DFT results

Q: What does HSE06 on r2SCAN+rVV10 geometries give for a free-standing (100) film of 6 cation layers cut from polar orthorhombic (Pca21) ZrO2 (polar axis c, at +1.5% biaxial strain, bare) (remark: not checked against measurements; it may have no barrier to the lower form; only metastable; the k-mesh can miss a band edge)?
A: The electron affinity from the bulk CBM, averaged over both surfaces is 3.00 eV.

Task: estimate the HSE06 on r2SCAN+rVV10 geometries result for an unsupported 6-cation-layer (010) slab cleaved from ferroelectric o-Hf0.5Zr0.5O2 (Pca21) (polar axis c, Hf and Zr in alternate planes, at +1.5% biaxial strain, bare) (remark: not checked against measurements; it may have no barrier to the lower form; only metastable; the k-mesh can miss a band edge).
Answer: electron affinity from the bulk CBM, averaged over both surfaces 2.95 eV

Q: What does HSE06 on r2SCAN+rVV10 geometries give for an unsupported 8-cation-layer (011) slab cleaved from ferroelectric o-HfO2 (Pca21) (polar axis c, at +1.5% biaxial strain, with 1 × (OH⁻ added on the positive face and H⁺ added on the negative face) per 38 Å² cell) (remark: not checked against measurements; sensitive to the arrangement of H; the k-mesh can miss a band edge)?
A: The E_vac − E_CBM(bulk) at the positive polar face is 2.28 eV and the χ (bulk CBM, P⁻ surface) is 0.53 eV.